Computed values

## isolated slab with 8 metal-atom layers built from bulk P42/nmc Hf0.5Zr0.5O2 in the (100) orientation, orientation referred to a 3.6 × 3.6 × 5.2 Å cell, alternate Hf and Zr planes, 1 replacements of 3 O by 2 N on each surface per 37 Å² cell
r²SCAN on r²SCAN+rVV10 geometries results
remark: not checked against measurements; the bare film is only metastable; it may have no barrier to the lower form; only metastable
net energy cost per swap of 3 O in the bare film for 2 N, supplied by NH3 with loss of H2O (negative if downhill): 4.423 eV

## freestanding (100)-oriented antipolar Pbca ZrO2 thin film with a thickness of 6 cation layers, both surfaces with 1 × (2 F in place of one O) per 27 Å² cell each, indexed to a 10.1 Å × 5.3 Å × 5.1 Å cell
r²SCAN+rVV10 results
remark: not checked against measurements; the bare film is only metastable
oxygen-to-fluorine substitution energy of the bare film per O replaced by 2 F (reactant HF, byproduct H2O, negative if favorable): -2.661 eV
change in ionization potential relative to the bare film (from the bulk VBM, averaged over both surfaces): 1.23 eV

## a free-standing (100) film of 6 cation layers cut from polar orthorhombic (Pca21) HfO2, polar axis c, with 1 × (O replaced by 2 F) on each face per 25 Å² cell
LDA on r²SCAN+rVV10 geometries results
remark: not checked against measurements; the bare film is only metastable
oxygen-to-fluorine substitution energy of the bare film per O replaced by 2 F (reactant HF, byproduct H2O, negative if favorable): -2.855 eV